At the r²SCAN level, an O atom (bonded to 2 In, 1 Ga and 1 Zn; 2.74 Å from the defect) at an O vacancy (charge 0; the missing O was bonded to 2 In and 1 Ga; nearest metals In at 1.0 Å, In at 2.2 Å, Ga at 2.9 Å, Ga at 3.4 Å and Zn at 3.7 Å) in amorphous InGaZnO4 (cooled at 270 K/ps) (remark: such values missed their lab check; a learned potential made the glass; the structure isn't a minimum in HSE06) shows a ¹⁷O C_Q of 2.97 MHz and an EFG tensor asymmetry of 0.35.
At the PBEsol level, pseudomorphic Ru on Au(100) (remark: the same calculation in r2SCAN+rVV10 missed its lab check on wetting) shows an energy change per atom on transferring metal from its unstrained bulk to monolayer 1 (negative when it wets) of 2.12 eV, an energy cost per atom of growing monolayer 2 from strain-free bulk metal of -0.41 eV, an energy cost per atom of growing monolayer 3 from strain-free bulk metal of 0.85 eV, a change in surface energy on adding the first monolayer, relative to the bulk metal of 4.07 J m-2, a binding energy per atom of the first monolayer relative to free atoms (positive = bound) of 5.65 eV and an E_buried − E_overlayer per film atom, for the first monolayer under the top substrate layer of -0.90 eV.
At the PBE0-D3(BJ) level, gaseous LaCl2(OEt) shows an interatomic distance between the central lanthanum atom and the chlorine atom of the ligand of 2.613 angstrom, an interatomic distance between the central lanthanum atom and the oxygen atom of the ligand of 2.073 angstrom, an IAO charge on the central La of 1.22 e and a Bader charge of the central La atom of 2.12 e.
At the harmonic transition-state theory on r2SCAN+rVV10//rev-vdW-DF2 level, the reaction CCCC* → CCC* + C* on Si-terminated NbSi2(10-12) (remark: the same calculation in rev-vdW-DF2 missed its lab check on barriers; the surface itself rearranges; a lower minimum than the products' lies just after the saddle) shows a log₁₀(k_−1/s⁻¹), reverse step, per site with θ = 1 for each reacting adsorbate, T = 300 °C of 3.0.
At the ωB97M-V//ωB97X-D3(BJ) level, dissociative electron attachment to gas-phase VH yielding H⁻ and V (remark: not checked against measurements; a ground state's spin is unsure) shows a thermochemical onset at 0 K of 1.73 eV.
According to PBEsol, the Cu impurity on the (0001) surface of ruthenium metal (space group P6₃/mmc) (unreconstructed, with the B step (close-packed, with a triangular microfacet), on the vicinal (01-19) surface with terraces 10.5 Å wide on average, between A and B steps in turn, one Cu per 8.1 Å of step, relative to Cu in place of a top-layer Ru atom in the terrace's middle) (remark: not checked against measurements) has a site energy for substitution of a step-edge Ru atom of -0.22 eV, a relative energy of the solute on a first-layer Ru lattice site at the base of the step of 0.67 eV, an energy of the adatom site at the step, with the extra Ru atom at its bulk chemical potential of -0.04 eV and a site energy as a terrace adatom (extra Ru atom referenced to the bulk) of 0.60 eV.
According to rev-vdW-DF2, one P atom in Ir(100) (substitutional site, top surface layer) (P relaxes off the site) (remark: the real surface reconstructs, unlike this one) has a P height above the topmost atoms of the clean surface of 1.20 angstrom, a P offset from the lattice site of 2.24 angstrom, a P–Ir NN distance of 2.28 angstrom, a net Bader charge of P of 0.18 e and a maximum displacement of the host atoms of 0.08 angstrom.
According to LDA, tetragonal ZrO₂:Sr,W (P42/nmc, 3.12% Sr and 3.12% W relative to all cations) (stress-free, one quasi-random Zr30SrWO64 cell) (remark: the same calculation in r2SCAN+rVV10 missed its lab check; functionals disagree widely) has a mean static relative permittivity at constant strain of 39.6, a smallest principal static relative permittivity, strain-clamped of 25.0, an intermediate principal value of the clamped static dielectric tensor of 42.7 and a highest principal static relative permittivity at constant strain of 51.2.